rutile GeO2 [P42/mnm], vanadium (V, which isn't a vacancy) on Ge's site, charge -1, spin 1, about D2h symmetry, nucleus: Ge with 6 O at 1.84 to 1.93 Å, 2.87 Å from the atom with the most spin, mean of 2 alike
functional: HSE06 hybrid DFT
quadrupole coupling eQVzz/h of ⁷³Ge: -25.3 MHz
field-gradient asymmetry η: 0.36
net spin on the atom (in its Voronoi cell): 0.007 electrons
net s spin on the atom (in its PAW sphere): 0.007 electrons
net p spin on the atom (in its PAW sphere): 0.002 electrons